Calculated properties

SrTiO3(001) (tetragonal, SrO-terminated), bare before adsorption of 7.4 HCl per nm², surface area of 1.21 nm² per cell
functional: HSE06//r2SCAN+rVV10
remark: a rebuilt layer, which a real surface needn't reach
vacuum-referenced VBM of the slab's upper half: -7.32 eV
LUMO level of the upper half of the slab relative to vacuum: -3.74 eV